{"formula": "hexagonal Ti2VC", "sg": "P63/mmc, #194", "xc": "vdW-DF-cx", "energy of formation [eV/atom]": -0.37}